Rh, (0001) film, about 13 Å thick, with Ni for the outermost Rh / DFT-LDA / near-Fermi-level density of states (DOS, window half-width ≈ 0.2 eV) 1.910 states/eV per atom / spin polarisation near the Fermi level -16.78 % / largest local spin magnetic moment μ<sub>spin</sub> 0.646 μ_B
L21 AlCo<sub>2</sub>Nb (110), film 4.2 angstroms in thickness / SOGGA (remark: doubtful: it includes the strain energy of another functional's geometry) / surface formation energy 2.46 J/m^2
Mg<sub>6</sub>SiO<sub>8</sub> [Fm-3m], point defect Sb<sub>Mg</sub>, 1 in every 12 substituted / SevenNet-0 (machine-learned potential) / substitution energy E<sub>sub</sub> 7.40 eV
SrMg6Ge2 [P4/mmm], Si substituting for Ge, 1 in 8 / r2SCAN meta-GGA / unit-cell parameter a 4.474 Å / lattice constant c 10.34 Å / mean distance between the dopant and its 5 nearest neighbours 2.700 Å / ΔV/V (per-atom volumes) -0.301 %
NiGe<sub>2</sub> [Fm-3m] / r2SCAN meta-GGA / unit-cell parameter a 5.677 Å / crystal density 7.402 g/cm3 / average nearest-neighbor distance ⟨d<sub>NN</sub>⟩ 2.458 Å / smallest interatomic separation 2.458 Å
AgPdLaCa [Pm] / MS0 / near-Fermi-level density of states (DOS, window half-width ≈ 0.4 eV) 0.661 states/eV per atom
MgGa2 [I4/mmm], (110) surface, 4.3 Å film / r2SCAN+SOC / WF 4.14 eV
CaCs<sub>2</sub>F<sub>4</sub> (001) [I4/mmm], film 14.7 angstroms in thickness / vdW-DF3-opt2 / electron affinity χ 1.20 eV
SiSn [Pmna], (100) surface, 6.3 Å film, hydrogen-capped / DFT (PBEsol) / ionization potential (IP) 4.67 eV
MgO [P3m1], point defect N<sub>O</sub> (site 4 of 6), 1 in every 24 substituted / DD-RSH-CAM (remark: doubtful) / theoretical largest E<sub>g</sub> near the Fermi energy 4.994 eV [experiment: undoped MgO (magnesia, Fm-3m): band gap = 7.8 eV]
In<sub>2</sub>SbSe (110) [P4/mmm], film 11.9 angstroms in thickness / HSE06 hybrid DFT / theoretical E<sub>gap</sub> 0.00 eV
La2Pt3Al4Sn [P-4m2], Pb substituting for Sn, 1 in 4 / HSEsol / near-Fermi-level density of states (DOS, window half-width ≈ 0.4 eV) 0.478 states/eV per atom